an O vacancy with extra NH, near the a-HfO2/a-SiO2 interface (0.3 Å into the a-HfO2 from interface 1) was studied in DFT-r2SCAN (remark: one site in one model; the glass itself may hold the carrier; includes a wider rearrangement of the stack; the same calculation in HSE06 missed its lab check), where its Et − Ev (0/-2), a-HfO2 equals 3.82 eV.
Within HISS, extra O atom at an interstitial site near the amorphous HfO2/amorphous Al2O3 interface (a-Al2O3, 0.1 Å from interface 2, neighbours 1 Al + 2 Hf + 1 O at q = 0, 1 Al + 2 Hf at q = -2) (remark: one site in one model; a metastable level in HSE06; not converged with the cell's size; the same calculation in HSE06 missed its lab check) is found to have an Et − Ev (0/-1), a-HfO2 of 2.55 eV and an Et − Ev (-1/-2), a-HfO2 of 1.79 eV.